Simulation summary

At the DFT (PBEsol) level, ordered Hf0.5Ti0.5B2 (space group Immm, No. 71) shows a bulk modulus of 261 GPa.

According to r2SCAN meta-GGA, rhodium boride (RhB) (space group P63/mmc, No. 194) has a bulk modulus of 294 GPa.

At the MACE-MPA-0 (machine-learned potential) level, calcium zinc oxide (Ca3ZnO) (space group Pm-3m, No. 221) shows a bulk modulus of 45 GPa.

According to r2SCAN meta-GGA, Sc5YN6 (space group Pmmm) has a bulk modulus of 203 GPa.

According to SevenNet-l3i5 (machine-learned potential), intermetallic ZrZnGa2 (space group P4/mmm, No. 123) has a bulk modulus of 100 GPa.

According to DFT (PBEsol), scandium indium nitride (Sc2In2N) (space group R-3m, No. 166) has a bulk modulus of 92 GPa.

According to MACE-MPA-0 (machine-learned potential), intermetallic InNiCu2Sn8 (space group I4/mmm, No. 139) has a bulk modulus of 60 GPa.

According to optB88-vdW, intermetallic CaPdGa2Pb (space group I4mm, No. 107) has a bulk modulus of 50 GPa.

According to DFT (PBEsol), alpha-OsP4 has a bulk modulus of 181 GPa.

At the DFT (PBEsol) level, yttrium zirconium tantalum oxide (YZrTaO6) (space group P42nm, No. 102) shows a bulk modulus of 200 GPa.

At the PET-OMat-S (machine-learned potential) level, ZnAlBiTe (space group R3m) shows a bulk modulus of 40 GPa.

At the PET-OMAD-S (machine-learned potential) level, sodium strontium arsenide (NaSrAs) (space group F-43m, No. 216) shows a bulk modulus of 30 GPa.